First-principles data

crystal & case & theory & remark & IR intensity per cell with the field normal to the surface [km/mol] \\
\hline
OH-terminated α-cristobalite SiO$_2$(101) with 4.9 single Si-OH groups per nm² & band of the O-H stretch of OH bonded to Si (one mode per cell) at the reacting site after the step In-O-H* + HfCl4 → In-O-HfCl3* + HCl (earlier: InMe3 binds at O-H and loses Me as CH4, then H2O replaces the grafted group's Me with OH, releasing CH4 (twice)), 1.6 nm² per periodic cell & rev-vdW-DF2 & not checked against measurements; the product may have lower forms & 12 \\
bare Si(001)-2×1 & band of the rock of GeH2 bonded to two Ge (mixed with the wag of H bonded to Ge and Si; one mode per cell) at the reacting site after the step Ge2H6(g) → Ge2H5* + H* (at the two atoms of one dimer (bare Ge and bare Ge)), 2.4 nm² per periodic cell & rev-vdW-DF2 & not checked against measurements; the product may have lower forms & 0.8 \\